[MACE-MPA-0 (machine-learned potential)] SnSiGeO6 (space group P2) (remark: without LO-TO splitting): highest zone-center phonon = 1029 cm⁻¹
[rigid-ion Morse (force field)] Zr2TiSiO8 (space group I-4m2) (remark: without LO-TO splitting): highest zone-center phonon = 1026 cm⁻¹